InVO4 [P2_1/m, No. 11], no spin / r2SCAN / formation energy from the elements: -2.10 eV per atom
PtSi2P4 [P2/m, No. 10] / r2SCAN+rVV10 / formation energy from the elements: -0.39 eV per atom